Calculated properties

According to r²SCAN, vacancy-mediated Cd diffusion in orthorhombic dimolybdenum carbide in Pbcn (substituting for Mo, with an Mo vacancy partner, cell setting a < c < b) (remark: not checked against measurements; activation energies built on it missed their lab check) has an Em (3D) of 3.15 eV and a highest transition-state energy among the impurity hops, referenced to the ground-state impurity–vacancy complex of 1.14 eV. According to r²SCAN, Cd interstitial migration in trigonal ditungsten carbide in P-31m (remark: not checked against measurements) has a migration barrier within the (001) plane of 1.26 eV, an Em (3D) of 2.97 eV and a formation energy of the highest transition state for Cd migration, referenced to bulk Cd of 8.51 eV.